When Zr2TiS6 [P-3m1] is calculated with r2SCAN+D3(BJ), the cell length a is 3.592 Å and the unit-cell edge length c is 17.34 Å.

When a Cu-for-Ni substitution (site 1 of 3) in IrCo10Ni3 [No. 156] (16.7% Cu) is calculated with DFT (PBEsol), the cell length a is 2.504 Å, the unit-cell edge length c is 27.95 Å, the average bond length at the dopant site (12 nearest neighbors) is 2.514 Å and the change in average atomic volume is 0.276 %.

When a vanadium-for-Si substitution in ordered Si0.5Ge0.5O2 [No. 65] (1 in 4) is calculated with DFT (PBEsol), the cell length a is 6.153 Å, the unit cell dimension b is 6.161 Å, the unit-cell edge length c is 2.831 Å, the average bond length at the dopant site (6 nearest neighbors) is 1.907 Å and the change in average atomic volume is 2.776 %.

When TiSi3C4 [No. 38] is calculated with DFT (r2SCAN), the cell length a is 3.132 Å, the unit cell dimension b is 6.315 Å and the unit-cell edge length c is 8.919 Å.

When Fe substituting for Si in Ag2HgSiS3Se [Cm] (1 in 4) is calculated with DFT (r2SCAN), the cell length a is 8.051 Å, the unit cell dimension b is 7.916 Å, the unit-cell edge length c is 7.066 Å, the average bond length at the dopant site (4 nearest neighbors) is 2.273 Å and the change in average atomic volume is 0.404 %.

When Tl4ZrSe4 [No. 12] is calculated with r2SCAN+rVV10, the cell length a is 14.22 Å, the unit cell dimension b is 4.016 Å, the unit-cell edge length c is 10.70 Å, the crystallographic density Dx is 7.893 g/cm3, the average nearest-neighbor distance is 2.827 Å and the conventional unit cell angle β is 122.5 deg.

We ran DFT (r2SCAN) on CuMnRhSe4 [Imma] (remark: not the ground state) and found that its cell length a is 7.267 Å, its unit cell dimension b is 7.407 Å and its unit-cell edge length c is 10.30 Å.

When a S-for-P substitution (site 2 of 4) in ordered Ga1.25Al0.75NP [No. 6] (1 in 8) is calculated with DFT (r2SCAN), the cell length a is 6.065 Å, the unit cell dimension b is 3.499 Å, the unit-cell edge length c is 11.58 Å, the average bond length at the dopant site (4 nearest neighbors) is 2.353 Å and the change in average atomic volume is 0.319 %.